First-principles data

Formula & Symmetry & System & Theory & Remark & Result \\
\hline
the gas-phase protolysis TaBr5 + PH3 → Ta(PH2)Br4 + HBr & - & - & ωB97X-D3(BJ) & - & new Ta–P bond length in the first product 2.46 angstrom; BO_Mayer(Ta–P) of the new bond in product 1 1.21; net atomic charge of Ta in the first product by Hirshfeld partitioning 0.43 e; length of the newly formed H–Br bond in the second product 1.42 angstrom; Mayer bond order of the new H-Br bond in the second product 0.99 \\
clean Ru(0001) surface & - & Si atom (bonded to 2 H and 2 N) of intact adsorbed SiH2(NEt2)2, coverage 0.63 per nm² & r2SCAN ΔSCF on r2SCAN+rVV10 geometries & not checked against measurements; at best metastable, as a reacted form is lower & initial-state part of the Si 2p3/2 shift (relative to Si bonded to 2 H and 2 N in gaseous SiH2(NEt2)2, after adding the adsorbate-free surface's work function) 1.68 eV \\
antiparallel CdI$_{2}$-type CaCl$_{2}$ bilayer, sliding path from AbC AcB stacking to AbC BaC stacking & - & sites lettered from the bottom, anions in capitals & DFT (LDA) & not checked against measurements & C$_{11}$ (2D, monolayer) 26.7 N/m; C$_{12}$ (2D, monolayer) 4.8 N/m \\
amorphous mixed oxide of indium, gallium and zinc in the atomic proportions 2:3:1 & - & O atom (bonded to 1 In, 1 Ga and 1 Zn; 3.41 Å from the defect) at an O vacancy holding two H (charge +2; as one H on metal and a hydroxyl; the missing O was bonded to 1 In and 2 Ga; nearest metals Ga at 1.9 Å, In at 2.1 Å, Ga at 2.5 Å, In at 3.1 Å and Ga at 3.5 Å) & DFT (r2SCAN) & not checked against measurements; a learned potential made the glass; without the cell's charged background, about 0.2 eV higher per unit of positive charge; with the core hole its sign may differ & O 1s BE shift (initial state only) vs. mean O BE of the defect-free film -0.34 eV; ΔE$_{B}$(O 1s, initial state) with respect to the same site in the defect-free cell 0.07 eV \\
TS for the homogeneous vapor-phase exchange of ligands that converts WOCl$_{4}$ and In(CH$_{3}$)$_{3}$ into WO(CH$_{3}$)Cl$_{3}$ and In(CH$_{3}$)$_{2}$Cl & - & singlet path, step 1 of 2 & ωB97X-D3(BJ) & - & unsigned imaginary frequency ν$_{i}$ 74 cm⁻¹; Hirshfeld partial charge summed over the first reactant's atoms 0.04 e \\
amorphous mixed oxide of indium, gallium and zinc in the atomic proportions 3:2:1 & - & O atom (bonded to 2 In and 1 Ga at 1.80 to 2.16 Å), defect-free, quenched sample 6 & LAK on r2SCAN geometries & such values missed their lab check; a learned potential made the glass & ¹⁷O QCC (C_Q) 4.68 MHz \\
a free-standing (111) film of 6 cation layers cut from monoclinic (P21/c) ZrO2 & - & bare, doped with 2 N for O and 1 O vacancy per 49 Å² cell, dopants in the outermost cation layer & r2SCAN+rVV10 & not checked against measurements & energy of solution of nitrogen from NH$_{3}$, releasing H$_{2}$O 2.688 eV per N; change in vacuum-level offset upon doping (face nearer the dopants minus far face) -0.68 eV \\
GaAs & - & pair made of substitutional B on the Ga site and substitutional Mg on the Ga site, charge -1, atom: Mg with 4 As at 2.54 to 2.56 Å, part of the defect & PBEsol ΔSCF on r2SCAN geometries & such values missed their lab check, which had only other elements; one k-point can split like atoms by about 0.3 eV; the frozen core may make Mg's shifts 10 to 20% too large & Mg 2p core-level binding energy shift relative to substitutional Mg on the Ga site in charge state -1 0.07 eV \\
amorphous indium-zinc oxide (2:1 In:Zn) & - & O atom (neighbours In at 2.17 Å (which has 6 O), In at 2.20 Å (3 O), In at 2.23 Å (6 O), In at 2.34 Å (6 O); 3.5 Å from the defect) at an O vacancy (charge 0; the missing O was bonded to 3 In; nearest metals In at 1.7 Å, In at 1.8 Å, In at 2.8 Å, In at 3.3 Å and In at 3.7 Å), 1 eV broadening, energy scale calibrated to ZnO's measured peak & r2SCAN with half a core hole & not checked against measurements; a learned potential made the glass & cross section at the 1st of 2 maxima in the O K-edge NEXAFS spectrum 0.84 Mb; O K-edge XANES peak height (absolute cross section, 2nd of 2 peaks) 1.15 Mb \\
short-circuited Pt(111)/wurtzite Al$_{0.67}$Sc$_{0.33}$N(0001)/Pt(111) capacitor & - & 8 cation planes thick, ordered alloy with zigzag chains of the rarer cation, fcc Pt strained to fit the film, abrupt single-domain model, with Ga in place of all the outermost cations at its top interface & PBEsol on r2SCAN+rVV10 geometries & not checked against measurements; such voltages were far off in lab checks, mostly with the wrong sign & built-in bias V$_{bi}$ (TE minus BE electron barrier, D = 0) -0.05 V \\
gas-phase ligand-exchange reaction CuI + BCl$_{3}$ → CuCl + BCl$_{2}$I & - & - & ωB97X-D3(BJ) & - & new Cu–Cl bond length in the first product 2.08 angstrom; BO_Mayer(Cu–Cl) of the new bond in product 1 0.94; net atomic charge of Cu in the first product by Hirshfeld partitioning 0.42 e; length of the newly formed B–I bond in the second product 2.11 angstrom; Mayer bond order of the new B-I bond in the second product 1.32; Hirshfeld partial charge q(B) in the second product 0.11 e \\
Ruddlesden-Popper Sr5Ti4O13 with 2 Pb for Sr in 2 formula units & - & lowest arrangement found, stress-free, space group P-1, the ideal Ruddlesden-Popper cell's axes a ≤ b & DFT-PBEsol & the same calculation in PBEsol on the r2SCAN+rVV10 structure missed its lab check & ε$_{∞}$,aa 6.35; optical dielectric constant along the b axis 6.16; ε$_{∞}$ along c 6.19 \\
reaction Zr(MeCp)(CH3)* → Zr(MeCp)* + CH3* on Al-terminated D023-ZrAl3(110) & - & - & harmonic transition-state theory on r2SCAN+rVV10//rev-vdW-DF2 & the same calculation in rev-vdW-DF2 missed its lab check on barriers & log₁₀ of the forward rate constant k$_{f}$ (s⁻¹) at 200 °C 7.1; log₁₀ of the forward rate constant k$_{f}$ (s⁻¹) at 300 °C 8.3; log₁₀ of the forward rate constant k$_{f}$ (s⁻¹) at 400 °C 9.1; log10 of the reverse reaction rate per site in s⁻¹ at unit coverages and 300 °C 6.9 \\
amorphous indium-zinc oxide (1:2 In:Zn) & - & O atom (bonded to 4 Zn; 3.15 Å from the defect) at an O vacancy (charge +2; the missing O was bonded to 5 Zn; nearest metals Zn at 2.0 Å, Zn at 2.1 Å, Zn at 2.1 Å, Zn at 2.5 Å and Zn at 2.5 Å) & HSE06 on r2SCAN geometries & such values missed their lab check; a learned potential made the glass; includes a lasting rearrangement of the glass & ¹⁷O QCC (C_Q) 2.72 MHz \\
GaN & - & pair made of substitutional Fe on the Ga site and an interstitial Li atom, charge 0, spin 2, about Cs symmetry & r2SCAN on HSE06 geometries & - & N↑ − N↓ summed over all Fe atoms 3.52 electrons; N↑ − N↓ summed over all Ga atoms 0.08 electrons; N↑ − N↓ summed over all Li atoms 0.00 electrons; N↑ − N↓ summed over all N atoms 0.40 electrons \\
alpha-Al$_{2}$O$_{3}$ & R$\bar{3}$c & pair made of substitutional Zn on the Al site and substitutional Zr on the Al site, charge +1, spin 1/2, about C1 symmetry, nucleus: O with 3 Al at 1.86 to 2.02 Å, with the most spin & hybrid DFT (HSE06) & - & ¹⁷O A-tensor eigenvalue of smallest magnitude 59.8 MHz; ¹⁷O HFC principal value A$_{ii}$ (second largest in magnitude) 60.0 MHz; largest-magnitude principal value of the ¹⁷O hyperfine tensor -262 MHz; A$_{iso}$^core(¹⁷O) 90.5 MHz \\
a single Sn adatom at an A step (with a square microfacet) of Rh(111) & - & - & r2SCAN+rVV10 & the slab's magnetism may be an artefact & step attachment energy at the ascending step edge, relative to the terrace (negative if bound to the step) -1.056 eV \\
polar o-ZrO$_{2}$ with 12.5% of the cations replaced by Al, placed by filling adjacent cation planes normal to its b axis in turn, and 3.12% of the O sites vacant for compensation & - & stress-free, Zr28Al4O62 cell, uniform polarization reversal with oxygen crossing the cation planes, through Pbcm & DFT-PBEsol & not checked against measurements; the polar phase is strongly distorted; includes an atom's hop to another site & switching barrier E$_{b}$ 156.0 meV per formula unit; ΔE between final and initial polarization states, E$_{final}$ − E$_{initial}$, with dopants kept on their original sites 13.7 meV per formula unit; c-axis spontaneous polarization, half the polarization change on switching 78.6 μC cm⁻² \\
decomposition of adsorbed Ru(cyclo[CH$_{2}$CHCHCHCHCH])(C$_{6}$H$_{6}$) to adsorbed Ru(C$_{6}$H$_{6}$) and adsorbed cyclo[CH$_{2}$CHCHCHCHCH] on the Al/Ru termination of RuAl(110) & - & - & rev-vdW-DF2 & this method missed its lab check; an adsorbate's ring lies on the surface, and has nearly left its metal & energy barrier for the surface reaction from the adsorbed initial state 0.47 eV \\
4H-SiC & P6$_{3}$mc & pair made of substitutional B on the C site and a vacant C site, on the quasi-cubic site of C and the quasi-cubic site of C, net spin 1 μB at charge 0 and 0 μB at charge -1 & DFT (r2SCAN) & such values missed their lab check & Franck–Condon relaxation energy in charge state 0 after a vertical transition from charge state -1 0.65 eV; dimensionless Huang–Rhys coupling constant S for the defect relaxing in charge state 0 from its charge -1 geometry 16; effective phonon frequency ħΩ for charge state 0 in the 0/-1 configuration coordinate diagram 37 meV; Franck–Condon relaxation energy in charge state -1 after a vertical transition from charge state 0 0.65 eV; dimensionless Huang–Rhys coupling constant S for the defect relaxing in charge state -1 from its charge 0 geometry 15; effective phonon frequency ħΩ for charge state -1 in the 0/-1 configuration coordinate diagram 40 meV \\
Ge & - & pair made of In on a lattice site and S on a lattice site, at the measured lattice, charge +1, atom: In with 3 Ge at 2.56 Å and 1 S at 2.68 Å, part of the defect & DFT (r2SCAN) & - & net Bader charge on In in the ground state 0.54 e \\
bare rutile SnO2(110) & - & ordered monolayer of the carboxylic acid C12H24O2 (R-COOH → RCOO* + H*, R = undecyl, H* on a surface anion), 3.11 molecules per nm², 2 per cell & rev-vdW-DF2 & this kind of calculation missed its lab check; sensitive to the slab's thickness & film thickness from the topmost atom of the uncoated substrate to the topmost atom of the monolayer, ignoring hydrogen 9.8 angstrom \\
acetylacetone (enol) adsorbed on bare Au(111) & - & coverage 0.86 per nm², intact & rev-vdW-DF2 & the same calculation in r2SCAN+rVV10 missed its lab check; the real surface's reconstruction is left out & adsorbate binding energy E$_{b}$ (more negative = stronger binding) -0.63 eV \\
5-fold site on the GaF$_{3}$(01$\bar{1}$2) surface & - & reaction Ga* + N2H4(g) → Ga(N2H4)* at a top Ga atom (originally bonded to 5 F), 2.01 nm² cell & HSE06-D3(BJ)//r2SCAN+rVV10 & not checked against measurements & ligand uptake energy (negative = exothermic) -2.44 eV \\
reduced-density amorphous InGaZnO$_{4}$ (ρ = 5.24 g cm⁻³) & - & O atom (neighbours Ga at 1.85 Å (which has 4 O), Zn at 1.95 Å (4 O), In at 2.01 Å (5 O)), defect-free, quenched sample 6, 1 eV broadening, energy scale calibrated to ZnO's measured peak & r2SCAN with a full core hole & not checked against measurements; a learned potential made the glass & cross section at the 1st of 3 maxima in the O K-edge NEXAFS spectrum 0.97 Mb; O K-edge XANES peak height (absolute cross section, 2nd of 3 peaks) 1.12 Mb; maximum cross-section of the 3rd of 3 peaks in the O K-edge absorption spectrum 0.44 Mb \\
an O vacancy with added F near the interface of amorphous HfO2 on amorphous SiO2 & - & 5.5 Å into the amorphous HfO2 from interface 1 & hybrid DFT (HSE06) & one site in one model; a lower structure may be missing; not checked against measurements & ΔE$_{pass}$ relative to F$_{2}$ molecules, E$_{F}$ at mid-gap of a-HfO$_{2}$ (negative = exothermic) -5.08 eV; reaction energy of passivation by HF with release of 1/2 H$_{2}$, Fermi level at midgap of amorphous HfO$_{2}$ (negative = exothermic) -2.17 eV \\
rock-salt Zn$_{0.67}$Mg$_{0.33}$O with 4.17% Hf substitution and 4.17% compensating cation vacancies (both per cation site) & - & stress-free, one quasi-random Zn28Mg16Hf2O48 cell & r2SCAN+rVV10 & - & O effective coordination number 5.6; d$_{mean}$(O), bond length 2.110 angstrom \\
reaction Al(C$_{2}$H$_{5}$)$_{3}$* → Al(C$_{2}$H$_{5}$)$_{2}$* + C$_{2}$H$_{5}$* on Al/Sc-terminated Al$_{3}$Sc(111) precovered with 2.5 acac per nm² & - & 2.03 nm² cell, acac: acetylacetonate & harmonic transition-state theory on optB88-vdW//rev-vdW-DF2 & the same calculation in rev-vdW-DF2 missed its lab check on clean surfaces' barriers; the layer rearranges into a higher form than its reference, and a lower one may exist; any barrier to entering the layer is left out; may be too fast, as any rise to the separated fragments isn't counted & log10(s$_{r}$) at 300 °C, with s$_{r}$ the reactive sticking coefficient without blocking by the layer -0.2 \\
abstraction SiCl(CH$_{3}$)$_{3}$(g) + Cl(g) → SiCl(CH$_{2}$)(CH$_{3}$)$_{2}$(g) + HCl(g) & - & - & ωB97M-V//ωB97X-D3(BJ) & - & ratio of the Eckart tunneling-corrected to the uncorrected rate constant for the highest TS at 100 °C 1; ratio of the Eckart tunneling-corrected to the uncorrected rate constant for the highest TS at 200 °C 1; ratio of the Eckart tunneling-corrected to the uncorrected rate constant for the highest TS at 300 °C 1; ratio of the Eckart tunneling-corrected to the uncorrected rate constant for the highest TS at 400 °C 1 \\
Cu diffusion along the Σ5 (001) twist grain boundary in fcc Al & - & - & DFT (r2SCAN) & this method missed its lab check; may depend on the cell's width & total activation energy for diffusion along [310] 0.98 eV; total activation energy for diffusion along [$\bar{1}$30] 0.98 eV; change in diffusion activation energy from bulk to boundary (direction of lowest activation energy) -0.40 eV; Q$_{gb}$,min − Q$_{bulk}$ + E$_{seg}$ -0.68 eV \\
AlN & - & pair made of substitutional B on the Al site and substitutional Sc on the Al site, in its lowest form at each charge & DD-r2SCAN & not checked against measurements & Ω$_{rel}$ for q = -1 with E$_{F}$ at the valence-band maximum -1.2 Å³; relaxation volume ΔV$_{rel}$ of the -1 charge state, Fermi energy at the conduction band edge -8.2 Å³; gradient of formation energy against tensile biaxial strain, (001) plane, charge -1, p-type limit (E$_{F}$ at VBM) -164 meV/%; lowest slope of formation energy vs. tensile strain among defect orientations, uniaxial stress along [100], charge -1, Fermi level at the valence band maximum -88 meV/%; strain coefficient of the formation energy (tension positive) for uniaxial loading along [100] with free lateral relaxation, most positive over orientations, charge -1, Fermi level at E$_{V}$ -39 meV/% \\
amorphous Ru$_{30}$Ta$_{45}$N$_{25}$ (a-Ru$_{30}$Ta$_{45}$N$_{25}$) & - & melt-quenched & DFT-PBEsol & a learned potential made the glass & typical spacing between each nitrogen atom and the closest other nitrogen atom 2.71 angstrom; typical interatomic distance from nitrogen to the closest ruthenium 2.65 angstrom; typical interatomic distance from nitrogen to the closest tantalum 2.06 angstrom; typical spacing between each ruthenium atom and the closest other ruthenium atom 2.63 angstrom; typical interatomic distance from ruthenium to the closest tantalum 2.54 angstrom; typical spacing between each tantalum atom and the closest other tantalum atom 2.90 angstrom \\